First-principles data

compound; space group; system; theory; result
Cd2SeTe; R3m; P substituting for Te, 25% P; DFT-r2SCAN; "lattice constant a 4.392 Å; lattice constant c 21.98 Å; mean distance from the doped site to its 4 nearest neighbours 2.522 Å; change in volume per atom -4.424 %"
Ta2VC3; C2/m; Ti_Ta, 1 in 10; DFT-PBEsol; density of states within about 0.4 eV of the Fermi level 0.416 states/eV per atom